Computed values

Crystal & Space group & Theory & Remark & Heat of formation [eV per atom] \\
\hline
FrRb2Br3 & P-3m1 & r2SCAN & - & -2.06 \\
Zr2ZnSi & Amm2 & vdW-DF3-opt2 & doubtful: it includes the strain energy of another functional's geometry & -0.64 \\
TaRu2 & I41/amd & r²SCAN+SOC & doubtful: it includes the strain energy of another functional's geometry & -0.27 \\
Zr3Fe2CoGa3 & P-6 & r2SCAN & - & -0.34 \\
Pb3Hg3SeTe4S & Cm & PET-OMAD-S (machine-learned potential) & - & -0.18 \\
VNiGa & P-6m2 & PBEsol & - & -0.25 \\
HfZr3Se4Te4 & Cm & rVV10 & - & -1.06 \\
Gd2TaNbO8 & P2 & PBEsol & - & -3.30 \\
HfNb2Mo8 & C2/m & MACE-MPA-0 (machine-learned potential) & - & -0.07 \\
In5Ga3TeSe7 & Pm & HSE06+D3(BJ) & - & -0.57 \\
Rh2Pt5 & C2/m & LDA & doubtful: it includes the strain energy of another functional's geometry & 0.01 \\
Rb2FeH4 & I4/mmm & LDA & doubtful: it includes the strain energy of another functional's geometry & 0.00 \\